{"formula": "Y2IrSi2", "sg": "C2/m", "xc": "r2SCAN meta-GGA", "relative change in magnetic moment per unit volumetric strain, (dM/M)/(dV/V)": 0.23, "modulus of hydrostatic compression [GPa]": 115}
{"formula": "SrMnCuGe2", "sg": "I-4m2, tetragonal", "xc": "r2SCAN meta-GGA", "relative change in magnetic moment per unit volumetric strain, (dM/M)/(dV/V)": 0.42, "modulus of hydrostatic compression [GPa]": 72.1}
{"formula": "SrCaBi", "sg": "P4/nmm, tetragonal", "xc": "r²SCAN+rVV10", "relative change in magnetic moment per unit volumetric strain, (dM/M)/(dV/V)": -0.11, "modulus of hydrostatic compression [GPa]": 31.7}
{"formula": "TiMn4Co10Ga5", "sg": "R-3m, rhombohedral", "xc": "r2SCAN meta-GGA", "relative change in magnetic moment per unit volumetric strain, (dM/M)/(dV/V)": 1.05, "modulus of hydrostatic compression [GPa]": 184}
{"formula": "Ni2Pt3Ag", "sg": "P4/mmm", "xc": "r2SCAN meta-GGA", "relative change in magnetic moment per unit volumetric strain, (dM/M)/(dV/V)": 0.85, "modulus of hydrostatic compression [GPa]": 202}
{"formula": "SrFeNiP2", "sg": "I-4m2", "xc": "r2SCAN meta-GGA", "relative change in magnetic moment per unit volumetric strain, (dM/M)/(dV/V)": 0.91, "modulus of hydrostatic compression [GPa]": 76.7}
{"formula": "TiMnCo4", "sg": "F-43m", "xc": "r2SCAN meta-GGA", "relative change in magnetic moment per unit volumetric strain, (dM/M)/(dV/V)": 0.89, "modulus of hydrostatic compression [GPa]": 171}
{"formula": "Ti5AgSb3", "sg": "P6_3/mcm, hexagonal", "xc": "r2SCAN meta-GGA", "relative change in magnetic moment per unit volumetric strain, (dM/M)/(dV/V)": 6.49, "modulus of hydrostatic compression [GPa]": 114}
{"formula": "BiMnSn2Se5", "sg": "Cmc2_1, orthorhombic", "xc": "r²SCAN+rVV10", "relative change in magnetic moment per unit volumetric strain, (dM/M)/(dV/V)": 0.10, "modulus of hydrostatic compression [GPa]": 22.5}
{"formula": "CaCoPtGe2", "sg": "I-4m2, tetragonal", "xc": "r2SCAN meta-GGA", "relative change in magnetic moment per unit volumetric strain, (dM/M)/(dV/V)": 1.35, "modulus of hydrostatic compression [GPa]": 99.6}
{"formula": "Zr2TiSi2", "sg": "P4/mbm, tetragonal", "xc": "r2SCAN meta-GGA", "relative change in magnetic moment per unit volumetric strain, (dM/M)/(dV/V)": 2.40, "modulus of hydrostatic compression [GPa]": 140}
{"formula": "CoIr2", "sg": "Cm, monoclinic", "xc": "r2SCAN meta-GGA", "relative change in magnetic moment per unit volumetric strain, (dM/M)/(dV/V)": 0.83, "modulus of hydrostatic compression [GPa]": 308}